Simulation summary

With r2SCAN with spin–orbit coupling, we obtain for n-type carriers in La2TeO6 (space group P212121) an absolute Seebeck coefficient S(T = 300 K) at doping level N = 1e+21 cm⁻³ of -17 μV/K. Calculations on antiperovskite Mn3NiN (space group Pm-3m) with r2SCAN with spin–orbit coupling yield a magnetocrystalline anisotropy constant of -0.22 MJ/m³ and a MCA energy of -0.027 meV per magnetic atom. Calculations on AlPSe3S (space group P1) with r2SCAN+rVV10 yield an rms vibrational amplitude of Se in the a direction at 298 K of 0.104 Å, an rms displacement of Se along the b axis at 298 K of 0.117 Å, a root-mean-square displacement of selenium along the c axis at 298 K of 0.123 Å, an rms vibrational amplitude of S in the a direction at 298 K of 0.120 Å, an rms displacement of S along the b axis at 298 K of 0.101 Å and a root-mean-square displacement of sulfur along the c axis at 298 K of 0.098 Å. With r2SCAN with HSE06 band edges, we obtain for Ba on the Zn site in GaInZnO4 (space group R3m) (in the growth limit that most favours this defect) an E_form at the VBM (q = 0) of 2.54 eV. With r2SCAN with spin–orbit coupling, we obtain for Ni2Pd3Pt2 (space group C2/m) a magnetocrystalline anisotropy constant of 2.41 MJ/m³, a MCA energy of 0.74 meV per magnetic atom and an anisotropy field of 14 T. With HSE, we obtain for Ga on the Ge site in SnGeTe2 (space group R3m) a (+/0) level relative to the valence band maximum of 0.01 eV, a (+/0) level's depth below the conduction band minimum of 0.27 eV, a (0/-) level relative to the valence band maximum of 0.11 eV and a (0/-) level's depth below the conduction band minimum of 0.17 eV. Calculations on In4CdSb4Se (space group R3m) with r2SCAN+rVV10 yield a root-mean-square displacement of cadmium along the c axis at 298 K of 0.135 Å, an rms displacement of Cd perpendicular to c at 298 K of 0.155 Å, a root-mean-square displacement of indium along the c axis at 298 K of 0.137 Å, an rms displacement of In perpendicular to c at 298 K of 0.136 Å, a root-mean-square displacement of antimony along the c axis at 298 K of 0.126 Å and an rms displacement of Sb perpendicular to c at 298 K of 0.128 Å. With HSE06 with spin–orbit coupling, we obtain for holes in the valence band of C6H8O4Zn (space group P-1) (remark: The holes are so heavy that they may hop rather than move in bands, which the calculation assumes) an absolute Seebeck coefficient S(T = 300 K) at doping level N = 1e+18 cm⁻³ of 662 μV/K, an absolute Seebeck coefficient S(T = 300 K) at doping level N = 1e+19 cm⁻³ of 464 μV/K, an absolute Seebeck coefficient S(T = 300 K) at doping level N = 1e+20 cm⁻³ of 268 μV/K and an absolute Seebeck coefficient S(T = 300 K) at doping level N = 1e+21 cm⁻³ of 91 μV/K.